compound & space group & system & theory & interatomic separation r(As-Zn) for the 2 Zn atoms closest to As [Å] & harmonic arsenic–zinc stretch constant for the 2 closest zinc atoms [eV/Å²] & minimum arsenic–gallium separation r$_{min}$ [Å] & As–Ga stretching force constant for the nearest Ga atom [eV/Å²] & separation between arsenic and its 3rd closest neighbouring zinc atom [Å] & As–Zn stretching force constant for the 3rd nearest Zn atom [eV/Å²] \\
\hline
indium gallium zinc oxide & R3m & substitutional As impurity at the O site (As$_{\mathrm{O}}$), ordered configuration, O site (1 Ga, 3 Zn neighbors), charge state q = 0, 1 unpaired e⁻ & DFT-PBEsol & 2.30 & 7.6 & 2.33 & 9.8 & 2.36 & 5.5 \\